Calculated properties

When a neutral hafnium monovacancy (V_Hf) in HfZrN2 (P-6m2) ((0001)-oriented, in-plane biaxial strain of -1.2%, supercell size 36 atoms) is calculated with r2SCAN, the density of states within about 0.4 eV of the Fermi level is 0.254 states/eV per atom.
We ran revPBE on fluorite-type cobalt disilicide and found that its density of states within about 0.4 eV of the Fermi level is 0.363 states/eV per atom.
We ran AM05 on PtAuBiSn (P3m1) and found that its density of states within about 0.4 eV of the Fermi level is 0.457 states/eV per atom.
When C15 ScIr2 (Fd-3m) is calculated with PBEsol, the density of states within about 0.4 eV of the Fermi level is 0.790 states/eV per atom.
When a neutral H interstitial in α-SnO (P4/nmm) (32-atom cell) is calculated with vdW-DF-C09, the density of states within about 0.4 eV of the Fermi level is 0.071 states/eV per atom.
When a substitutional phosphorus impurity at the silicon site (P_Si) (next to 2 C) in Si3C (P-4m2) (1-in-24 replacement) is calculated with PBE, the density of states within about 0.4 eV of the Fermi level is 0.117 states/eV per atom.
When a substitutional silicon impurity at the aluminum site (Si_Al) in AgAl (P-6m2) (12.5% Si doping, -0.8% biaxial strain in the (0001) plane) is calculated with LDA+SOC, the density of states within about 0.4 eV of the Fermi level is 0.270 states/eV per atom.
When a neutral C-on-N antisite in HfNbCN (R3m) (28-atom cell) is calculated with PBE, the density of states within about 0.4 eV of the Fermi level is 0.314 states/eV per atom.